PET-OMat-S (machine-learned potential) run on RuGeSi in P-62m finished: lowest ω_opt(Γ) (< 0 if imaginary) = 66.80 1/cm
GGA-PBEsol run on cesium hydrogen difluoride in R3̄m, no. 166 finished: low-frequency dielectric constant = 6
HSE06 run on AlGe₃C₃N in Pm, no. 6 finished: E_form = 0.0 eV atom⁻¹
MACE-MPA-0 (machine-learned potential) run on barium palladium nickel silicide (BaPdNiSi) in R3m, no. 160 finished: lowest ω_opt(Γ) (< 0 if imaginary) = 48.36 1/cm
GGA-PBEsol run on CdSiN₂ in I4̄2d, no. 122, 20 GPa finished: low-frequency dielectric constant = 10
HSE06 run on La-Au-Zn compound LaAu₂Zn₂ in I4/mmm, no. 139, uniaxial [001] strain of +1.5% finished: calculated band-gap energy = 0.0 eV
HSE06 run on Rh-Pt-Ga compound Rh₂PtGa in P4/mmm, no. 123, in the Rh₂PtSn lattice finished: calculated band-gap energy = 0.0 eV
MACE-MPA-0 (machine-learned potential) run on Ba₄SbCl₅ in Immm, no. 71 (remark: without LO-TO splitting) finished: highest Γ-point phonon frequency = 171 1/cm
HSE06 run on Ga₄NP₂As in I4̄2m, no. 121, +1.8% [110]/[001] shear strain finished: calculated direct gap E_g,dir = 1.484 eV, strain energy per atom = 1.504 meV per atom, shearing stress (τ) = 1.472 GPa
BEEF-vdW run on Sr-Mg-Al-In compound Sr₂MgAlIn₂ in Cm, no. 8 (remark: doubtful: it includes the strain energy of another functional's geometry) finished: excess enthalpy over a mechanical mixture of Cm Sr₂MgIn₃ and Cm Sr₂MgAl₃ = 0.408 meV per atom
GGA-PBEsol run on iron mononitride in I4/mmm, no. 139 finished: density = 7.216 g/cm3, mean NN distance = 2.001 Å, lattice parameter a = 2.834 Å, unit cell dimension c = 4.003 Å, Fe-site bond length averaged over the 6 nearest neighbours = 2.003 Å
GGA-PBEsol run on strontium zinc nitride (SrZn₂N₂) in P3̄m1, no. 164 finished: volume per atom = 13 Å³/atom
B3PW91 run on cubic thallium hexafluorosilicate finished: calculated band-gap energy = 6.6 eV
r²SCAN run on ScSbCr2O6 in R3 (remark: not the ground state; doubtful) finished: electron effective mass = 1.89 m₀
GGA-PBEsol run on Zr6PdIn in Pm-3 finished: electrical resistivity at 300 K = 74 uOhm cm
rMS-RPBEl run on yttrium silver sulfide (YAgS₂) in P2/m, no. 10 finished: E_form = -1.3 eV atom⁻¹